HSE run on As vacancy near the HfO₂/In-terminated InAs(001) interface, IF 1, upper cation-terminated (001) InAs face against HfO₂, depth 1.9 Å in InAs, NN: 4 In (remark: one site in one model; one charge is only metastable; includes a wider rearrangement of the stack; not converged with the cell's size; this method missed its lab check; includes rebonding) finished: optical (vertical) defect level for charge -2 → -1, referenced to the valence band edge of InAs = 0.51 eV, E_rel (q: -2 → -1, after the vertical transition) = 0.73 eV, configuration-coordinate difference ΔQ between the -1 and -2 charge states = 17.1 amu^½ Å